r2SCAN+rVV10 predicts that K₃Ag₃Sb₂ (R3̄m) has a m*_DOS (electrons) of 0.51 m_0, an effective density of states at the conduction band edge at 300 K of 9.2e+18 cm⁻³, an energy difference between the first and second conduction bands of 0.81 eV, a valence-band hole effective mass of 1.0 m_0, a hole DOS effective mass of 2.1 m_0 and an effective density of states for holes at T = 300 K of 7.6e+19 cm⁻³.